First-principles data

Crystal	Symmetry	Method	⟨V_Bader⟩(Cu) [Å³]	⟨V_Bader⟩(H) [Å³]	⟨V_Bader⟩(P) [Å³]	⟨V_Bader⟩(O) [Å³]
CuH₁₀O₁₆P₄	P1̄	r²SCAN+U+rVV10	9.5	1.4	2.8	15.6